Q: What does GW (G0W0 from HSE06) give for boron nitride (BN) [Fmm2, orthorhombic] (at 0.5 GPa)?
A: The theoretical band gap is 5.4 eV.
In experiments on BN (phase not stated) at ambient pressure, the band gap is 6.4 eV (300 K, indirect).

Q: What does GLLB-SC give for CsRbLiInH6 [P3m1, trigonal]?
A: The theoretical band gap is 4.0 eV.

Q: What does B3PW91 give for CsKTlTaSe4 [I222, orthorhombic]?
A: The theoretical band gap is 3.5 eV.

Q: What does LDA give for Nb5Ag [P4/mmm, tetragonal]?
A: The theoretical band gap is 0.0 eV.